Simulation summary

We ran r²SCAN+U on Zn2VO4 [Imma, #74] and found that its computed energy gap is 1.31 eV.

When Ga5V4O16(PO4)·H2O [P1, #1] is calculated with DFT-r2SCAN, the density ρ is 2.73 g/cm3, the formation energy with respect to competing phases is 41 meV per atom and the E_coh is 5.22 eV atom⁻¹.

When CsAcO2 [R-3m, #166] is calculated with r²SCAN+rVV10, the computed energy gap is 2.76 eV.

When a neutral O monovacancy in Al2WO6 [P4_2/mnm, #136] is calculated with r²SCAN+U, the vacancy-induced change in total magnetic moment is 2 Bohr magnetons.

We ran r²SCAN+rVV10 on the (10-12) surface of Sr2Mg2CuAs3 [P63/mmc] and found that its surface formation energy is 0.98 J m⁻².

We ran DFT-r2SCAN on K3Sc8S12 [P2/m, #10] and found that its density ρ is 2.82 g/cm3, its E_coh is 5.14 eV atom⁻¹ and its density of states at the Fermi energy is 0.293 per eV per atom.

We ran DFT-r2SCAN on Li18Be8O17 [C2, #5] and found that its formation energy from the elements is -2.33 eV atom⁻¹.

When M'-yttrium tantalate is calculated with DFT-r2SCAN, the ⟨γ⟩_Wulff is 1.05 J m⁻², the proportion of the equilibrium particle surface occupied by the dominant facet type is 41 %, the equilibrium morphology flatness is 1.24, the elongation of the equilibrium crystal shape is 1.4, the Wadell sphericity of the Wulff polyhedron is 0.88 and the energy of formation for a particle 5 nanometres in size is -3.453 eV atom⁻¹.

When TiNbRh2 [I4/mmm, #139] is calculated with DFT-r2SCAN, the volume is 15.2 Å^3/atom.

When TlSbO2 [C2/c, #15] is calculated with DFT-r2SCAN, the volume is 21.3 Å^3/atom.

We ran r²SCAN+rVV10 on ordered Ga0.2Al0.8As [P2_1, #4] and found that its net spin moment is 0.00 μB per atom.

We ran r²SCAN+rVV10 on Ni12Ge3Te2 [I4mm] and found that its volume is 12.6 Å^3/atom.